Simulation summary

alpha-quartz SiO2 (space group P3221), C on Si's site next to interstitial Cu, charge 0, C1 symmetry, local vibrational mode: the 3rd highest of 3, in a phonon gap by r2SCAN (remark: its lab check passed, but had no case like this) → harmonic vibrational frequency 953 1/cm, harmonic vibrational wavenumber after ¹²C → ¹³C isotopic substitution of the defect's C 940 1/cm
α-Al2O3 (space group R-3c), defect pair of O-site C and O-site F, charge -3, C1 symmetry, local vibrational mode: the highest of 2 by PBEsol at r2SCAN's lattice (remark: its lab check passed, but had no case like this) → harmonic frequency calculated in the 80-atom host supercell with one k-point 992 1/cm